Within r2SCAN+rVV10, the reaction Te (adatom) + Si (top layer) → Te (top layer) + Si (adatom) (incorporation of an adatom) on bare Si(001)-(2×1) surface, biaxial strain −3.0% (2.22 nm² cell) (remark: not checked against measurements) is found to have an E_inc (negative = favorable) of 0.26 eV.